DFT results

Task: estimate the HSE06 result for Bi3ScS6 (R-3) (remark: with a line 85% as strong at 102 cm⁻¹).
Answer: frequency ω of the mode with the highest IR intensity at the HSE06 level 216 cm-1

Task: estimate the HSE06 result for wolframite-type NiWO4 (remark: with a line 95% as strong at 557 cm⁻¹).
Answer: frequency ω of the mode with the highest IR intensity at the HSE06 level 749 cm-1